When CaCu₅Si (P4/mmm) is calculated with optB88-vdW, the density of states within about 0.2 eV of the Fermi level is 0.267 states/eV per atom.

We ran PBEsol on ScAuZn2 (Fm-3m) and found that its density of states within about 0.2 eV of the Fermi level is 0.295 states/eV per atom, its mean Fermi velocity is 6.573 10⁵ m/s, its Drude plasma energy (mean over directions) is 4.685 eV and its resistivity times mean free path, ρλ (mean over directions) is 15.28 10⁻¹⁶ Ω m².

We ran LDA on Ta₂CrIr (P4/mmm) (P = 8 GPa) and found that its density of states within about 0.2 eV of the Fermi level is 0.611 states/eV per atom and its mean Fermi velocity is 4.109 10⁵ m/s.

When Sr₂Cu (I4/mmm) (lattice parameters set to Sr₂Au values) is calculated with r²SCAN+SOC (remark: doubtful), the density of states within about 0.2 eV of the Fermi level is 0.905 states/eV per atom and the mean Fermi velocity is 4.224 10⁵ m/s.

When CaYPd₄Zn₂ (P6̄m2) is calculated with TM, the density of states within about 0.2 eV of the Fermi level is 0.406 states/eV per atom.

When La₂Co₂O₃S₂ (I4/mmm) is calculated with r²SCAN+rVV10 (remark: not the ground state), the density of states within about 0.2 eV of the Fermi level is 0.214 states/eV per atom, the spin polarisation near the Fermi level is -98.49 % and the largest spin moment on one atom is 2.500 μB.

When AuPdIn2 (Pm) is calculated with N12, the density of states within about 0.2 eV of the Fermi level is 0.383 states/eV per atom.

We ran HSE06 on Rh2Cu3 (I4/mmm) and found that its density of states within about 0.2 eV of the Fermi level is 0.488 states/eV per atom, its spin polarisation near the Fermi level is -42.95 % and its largest spin moment on one atom is 1.173 μB.

When TaNi₂Ga (P4/mmm) is calculated with vdW-DF-C09, the density of states within about 0.2 eV of the Fermi level is 0.682 states/eV per atom and the mean Fermi velocity is 4.729 10⁵ m/s.

When BaGa₃Si (I4mm) is calculated with MS0, the density of states within about 0.2 eV of the Fermi level is 0.195 states/eV per atom.

When RuAl (Pm) is calculated with r²SCAN+SOC, the density of states within about 0.2 eV of the Fermi level is 0.612 states/eV per atom.

We ran PBEsol on TaC (Cmcm) and found that its density of states within about 0.2 eV of the Fermi level is 0.270 states/eV per atom and its mean Fermi velocity is 7.188 10⁵ m/s.

When ordered Ag₂PtIn₀.₅Al₀.₅ (P6̄m2) is calculated with PBEsol (remark: doubtful), the density of states within about 0.2 eV of the Fermi level is 0.445 states/eV per atom.

When YCuAl (C2/m) (lattice parameters set to YCuZn values) is calculated with PBEsol, the density of states within about 0.2 eV of the Fermi level is 0.640 states/eV per atom, the Drude plasma energy (mean over directions) is 4.110 eV and the resistivity times mean free path, ρλ (mean over directions) is 12.68 10⁻¹⁶ Ω m².

When IrPdSi (F-43m) is calculated with PBEsol+SOC, the density of states within about 0.2 eV of the Fermi level is 0.371 states/eV per atom.

When Ag5Cu (P4/mmm) is calculated with PBEsol, the density of states within about 0.2 eV of the Fermi level is 0.275 states/eV per atom, the Drude plasma energy (mean over directions) is 8.799 eV, the Drude plasma energy (in the basal plane) is 8.858 eV, the Drude plasma energy (along c) is 8.680 eV, the resistivity times mean free path, ρλ (mean over directions) is 8.303 10⁻¹⁶ Ω m² and the resistivity times mean free path, ρλ (in the basal plane) is 8.049 10⁻¹⁶ Ω m².

We ran HSE06 on Ir₂PdZn₄ (I4/mmm) and found that its density of states within about 0.2 eV of the Fermi level is 0.117 states/eV per atom, its shear modulus (Hill average) is 77.80 GPa, its Young's modulus (Hill average) is 201.1 GPa, its elastic constant C11 is 224.7 GPa, its elastic constant C12 is 127.5 GPa and its elastic constant C13 is 124.5 GPa.

We ran HSE06 on Sc₂Ni₂Te (P6̄m2) (lattice parameters set to Y₂Ni₂Te values) and found that its density of states within about 0.2 eV of the Fermi level is 0.552 states/eV per atom, its spin polarisation near the Fermi level is 27.64 % and its largest spin moment on one atom is 0.628 μB.

When ScAuAg (I4mm) (+2% [110] uniaxial strain, lateral dimensions fixed) is calculated with HSE12s, the density of states within about 0.2 eV of the Fermi level is 0.299 states/eV per atom, the mean Fermi velocity is 6.598 10⁵ m/s, the energy relative to the unstrained cell is 4.821 meV/atom and the uniaxial stress, positive in tension is 3.989 GPa.

We ran N12 on TlCu₂Bi (Pmmn) and found that its density of states within about 0.2 eV of the Fermi level is 0.381 states/eV per atom.

We ran MS-PBEl on HfTeSe (C2/m) (-0.75% biaxial strain parallel to (100)) and found that its density of states within about 0.2 eV of the Fermi level is 0.110 states/eV per atom.

When ZnCu₃O₄ (Pmm2) is calculated with PBEsol+SOC, the density of states within about 0.2 eV of the Fermi level is 0.486 states/eV per atom and the largest spin moment on one atom is 0.000 μB.

When LiZr₃ (P6₃/mmc) is calculated with SG4 (remark: doubtful: the average over energy may be far from the value at the Fermi level itself, and can even change the other way), the density of states within about 0.2 eV of the Fermi level is 1.282 states/eV per atom.

When MgTa₃C (Pm3̄m) is calculated with TM, the density of states within about 0.2 eV of the Fermi level is 1.014 states/eV per atom.